Computed values

At the DFT (r2SCAN) level, tetragonal Nb4CoP (space group P4/mcc, #124) shows a partial DOS of Nb 4d states at E_F per eV and Nb atom of 0.81, a partial DOS of Co 3d states at E_F per eV and Co atom of 0.74 and a partial DOS of P 3p states at E_F per eV and P atom of 0.056.
According to DFT (r2SCAN), orthorhombic Sc3Zr (space group Pmm2, #25) has a partial DOS of Sc 3d states at E_F per eV and Sc atom of 0.91 and a partial DOS of Zr 4d states at E_F per eV and Zr atom of 1.30.
According to DFT (r2SCAN), tetragonal LaRu2GeP (space group I4mm, #107) has a partial DOS of La 5d states at E_F per eV and La atom of 0.69, a partial DOS of La 4f states at E_F per eV and La atom of 0.086, a partial DOS of Ru 4d states at E_F per eV and Ru atom of 0.45, a partial DOS of Ge 4s states at E_F per eV and Ge atom of 0.025, a partial DOS of Ge 4p states at E_F per eV and Ge atom of 0.22 and a partial DOS of P 3p states at E_F per eV and P atom of 0.15.
According to DFT (r2SCAN), orthorhombic Co2Ni5Rh (space group Pbam, #55) has a partial DOS of Co 3d states at E_F per eV and Co atom of 0.90, a partial DOS of Ni 3d states at E_F per eV and Ni atom of 0.66 and a partial DOS of Rh 4d states at E_F per eV and Rh atom of 0.43.
At the DFT (r2SCAN) level, tetragonal LaNi2As2 (space group P4/nmm, #129) shows a partial DOS of La 5d states at E_F per eV and La atom of 0.27, a partial DOS of La 4f states at E_F per eV and La atom of 0.067, a partial DOS of Ni 3d states at E_F per eV and Ni atom of 0.49, a partial DOS of As 4s states at E_F per eV and As atom of 0.020 and a partial DOS of As 4p states at E_F per eV and As atom of 0.23.
At the DFT (r2SCAN) level, orthorhombic Ca3Pd2Zn2 (space group Pbcm, #57) shows a partial DOS of Ca 3d states at E_F per eV and Ca atom of 0.42, a partial DOS of Pd 4d states at E_F per eV and Pd atom of 0.11 and a partial DOS of Zn 3d states at E_F per eV and Zn atom of 0.007.
At the DFT (r2SCAN) level, tetragonal SrIrPtGe2 (space group P4/nmm, #129) shows a partial DOS of Sr 4d states at E_F per eV and Sr atom of 0.37, a partial DOS of Ir 5d states at E_F per eV and Ir atom of 0.27, a partial DOS of Pt 5d states at E_F per eV and Pt atom of 0.29, a partial DOS of Ge 4s states at E_F per eV and Ge atom of 0.054 and a partial DOS of Ge 4p states at E_F per eV and Ge atom of 0.34.
According to DFT (r2SCAN), tetragonal MoPd2Au (space group P4/mmm, #123) has a partial DOS of Mo 4d states at E_F per eV and Mo atom of 1.05, a partial DOS of Pd 4d states at E_F per eV and Pd atom of 0.34 and a partial DOS of Au 5d states at E_F per eV and Au atom of 0.15.
According to DFT (r2SCAN), tetragonal Ba5Ag2In (space group I4/mcm, #140) has a partial DOS of Ba 5d states at E_F per eV and Ba atom of 0.81, a partial DOS of Ag 4d states at E_F per eV and Ag atom of 0.025, a partial DOS of In 5s states at E_F per eV and In atom of 0.024 and a partial DOS of In 5p states at E_F per eV and In atom of 1.17.
At the DFT (r2SCAN) level, orthorhombic Fe2Rh3Pd2 (space group Cmmm, #65) shows a partial DOS of Fe 3d states at E_F per eV and Fe atom of 0.81, a partial DOS of Rh 4d states at E_F per eV and Rh atom of 1.17 and a partial DOS of Pd 4d states at E_F per eV and Pd atom of 0.34.
According to DFT (r2SCAN), PrGa6 (space group P4/nbm) has a partial DOS of Pr 5d states at E_F per eV and Pr atom of 0.27, a partial DOS of Ga 4s states at E_F per eV and Ga atom of 0.026 and a partial DOS of Ga 4p states at E_F per eV and Ga atom of 0.074.
According to DFT (r2SCAN), orthorhombic TiRuSi (space group Pnma, #62) has a partial DOS of Ti 3d states at E_F per eV and Ti atom of 0.36, a partial DOS of Ru 4d states at E_F per eV and Ru atom of 0.19 and a partial DOS of Si 3p states at E_F per eV and Si atom of 0.070.
At the DFT (r2SCAN) level, tetragonal LaMg2AuSn (space group I4mm, #107) shows a partial DOS of La 5d states at E_F per eV and La atom of 0.77, a partial DOS of La 4f states at E_F per eV and La atom of 0.077, a partial DOS of Au 5d states at E_F per eV and Au atom of 0.049, a partial DOS of Sn 5s states at E_F per eV and Sn atom of 0.023 and a partial DOS of Sn 5p states at E_F per eV and Sn atom of 0.29.
At the DFT (r2SCAN) level, orthorhombic YFe4B2 (space group Cmmm, #65) shows a partial DOS of Y 4d states at E_F per eV and Y atom of 0.28, a partial DOS of Fe 3d states at E_F per eV and Fe atom of 0.40 and a partial DOS of B 2p states at E_F per eV and B atom of 0.15.
According to r2SCAN+rVV10, hexagonal SrSb (space group P63/mmc, #194) has a partial DOS of Sr 4d states at E_F per eV and Sr atom of 0.11, a partial DOS of Sb 5s states at E_F per eV and Sb atom of 0.017 and a partial DOS of Sb 5p states at E_F per eV and Sb atom of 0.36.
At the DFT (r2SCAN) level, rhombohedral Ti2Ni2SnSb (space group R3m, #160) shows a partial DOS of Ti 3d states at E_F per eV and Ti atom of 1.08, a partial DOS of Ni 3d states at E_F per eV and Ni atom of 0.42, a partial DOS of Sn 5s states at E_F per eV and Sn atom of 0.005, a partial DOS of Sn 5p states at E_F per eV and Sn atom of 0.14, a partial DOS of Sb 5s states at E_F per eV and Sb atom of 0.008 and a partial DOS of Sb 5p states at E_F per eV and Sb atom of 0.15.
At the DFT (r2SCAN) level, orthorhombic TaV5Ru6 (space group Cmmm, #65) shows a partial DOS of Ta 5d states at E_F per eV and Ta atom of 0.50, a partial DOS of V 3d states at E_F per eV and V atom of 1.49 and a partial DOS of Ru 4d states at E_F per eV and Ru atom of 0.63.
At the DFT (r2SCAN) level, FeAl (space group Cm) shows a partial DOS of Fe 3d states at E_F per eV and Fe atom of 0.46 and a partial DOS of Al 3p states at E_F per eV and Al atom of 0.17.
According to DFT (r2SCAN), orthorhombic La4Mg5Sn6 (space group Cmc21, #36) has a partial DOS of La 5d states at E_F per eV and La atom of 0.15, a partial DOS of La 4f states at E_F per eV and La atom of 0.039, a partial DOS of Sn 5s states at E_F per eV and Sn atom of 0.004 and a partial DOS of Sn 5p states at E_F per eV and Sn atom of 0.11.
According to DFT (r2SCAN), Li5IrO6 (space group C2/m) has a partial DOS of Ir 5d states at E_F per eV and Ir atom of 1.28 and a partial DOS of O 2p states at E_F per eV and O atom of 0.41.
According to DFT (r2SCAN), monoclinic CaYIr (space group C2/m, #12) has a partial DOS of Ca 3d states at E_F per eV and Ca atom of 0.29, a partial DOS of Y 4d states at E_F per eV and Y atom of 0.76 and a partial DOS of Ir 5d states at E_F per eV and Ir atom of 0.29.
At the DFT (r2SCAN) level, rhombohedral Ca4Au3Sn (space group R-3m, #166) shows a partial DOS of Ca 3d states at E_F per eV and Ca atom of 0.34, a partial DOS of Au 5d states at E_F per eV and Au atom of 0.033, a partial DOS of Sn 5s states at E_F per eV and Sn atom of 0.030 and a partial DOS of Sn 5p states at E_F per eV and Sn atom of 0.18.
At the DFT (r2SCAN) level, NdHg2 (space group P6/mmm) shows a partial DOS of Nd 5d states at E_F per eV and Nd atom of 1.34 and a partial DOS of Hg 5d states at E_F per eV and Hg atom of 0.026.
At the DFT (r2SCAN) level, tetragonal ScZr2TaO (space group P4/mmm, #123) shows a partial DOS of Sc 3d states at E_F per eV and Sc atom of 0.35, a partial DOS of Zr 4d states at E_F per eV and Zr atom of 0.53, a partial DOS of Ta 5d states at E_F per eV and Ta atom of 0.97 and a partial DOS of O 2p states at E_F per eV and O atom of 0.017.
According to DFT (r2SCAN), monoclinic Ni3Sn4 (space group C2/m, #12) has a partial DOS of Ni 3d states at E_F per eV and Ni atom of 0.39, a partial DOS of Sn 5s states at E_F per eV and Sn atom of 0.057 and a partial DOS of Sn 5p states at E_F per eV and Sn atom of 0.29.
At the DFT (r2SCAN) level, trigonal Ti8Al4C3O (space group P-3m1, #164) shows a partial DOS of Ti 3d states at E_F per eV and Ti atom of 0.57, a partial DOS of Al 3p states at E_F per eV and Al atom of 0.12, a partial DOS of C 2p states at E_F per eV and C atom of 0.025 and a partial DOS of O 2p states at E_F per eV and O atom of 0.10.
At the DFT (r2SCAN) level, monoclinic Sc4SnAsSe2 (space group P2/m, #10) shows a partial DOS of Sc 3d states at E_F per eV and Sc atom of 0.48, a partial DOS of Sn 5s states at E_F per eV and Sn atom of 0.002, a partial DOS of Sn 5p states at E_F per eV and Sn atom of 0.15, a partial DOS of As 4s states at E_F per eV and As atom of 0.003, a partial DOS of As 4p states at E_F per eV and As atom of 0.052 and a partial DOS of Se 4p states at E_F per eV and Se atom of 0.052.
At the DFT (r2SCAN) level, cubic LaHg2Cd (space group Fm-3m, #225) shows a partial DOS of La 5d states at E_F per eV and La atom of 0.63, a partial DOS of La 4f states at E_F per eV and La atom of 0.18, a partial DOS of Hg 5d states at E_F per eV and Hg atom of 0.013 and a partial DOS of Cd 4d states at E_F per eV and Cd atom of 0.006.
According to r2SCAN+rVV10, IrVTe4 (space group Cm) has a partial DOS of Ir 5d states at E_F per eV and Ir atom of 0.25, a partial DOS of V 3d states at E_F per eV and V atom of 1.16, a partial DOS of Te 5s states at E_F per eV and Te atom of 0.009 and a partial DOS of Te 5p states at E_F per eV and Te atom of 0.34.
At the DFT (r2SCAN) level, orthorhombic Sc6Ga5Sb (space group Cmmm, #65) shows a partial DOS of Sc 3d states at E_F per eV and Sc atom of 0.90, a partial DOS of Ga 4s states at E_F per eV and Ga atom of 0.053, a partial DOS of Ga 4p states at E_F per eV and Ga atom of 0.28, a partial DOS of Sb 5s states at E_F per eV and Sb atom of 0.061 and a partial DOS of Sb 5p states at E_F per eV and Sb atom of 0.23.
At the r2SCAN+rVV10 level, La2AsS (space group P4/mmm) shows a partial DOS of La 5d states at E_F per eV and La atom of 0.54, a partial DOS of La 4f states at E_F per eV and La atom of 0.10, a partial DOS of As 4s states at E_F per eV and As atom of 0.002, a partial DOS of As 4p states at E_F per eV and As atom of 0.084 and a partial DOS of S 3p states at E_F per eV and S atom of 0.045.
At the DFT (r2SCAN) level, Ti2Fe2CoRhGa2 (space group P-4m2) shows a partial DOS of Ti 3d states at E_F per eV and Ti atom of 0.036, a partial DOS of Fe 3d states at E_F per eV and Fe atom of 0.095, a partial DOS of Co 3d states at E_F per eV and Co atom of 0.15, a partial DOS of Rh 4d states at E_F per eV and Rh atom of 0.011, a partial DOS of Ga 4s states at E_F per eV and Ga atom of 0.00 and a partial DOS of Ga 4p states at E_F per eV and Ga atom of 0.008.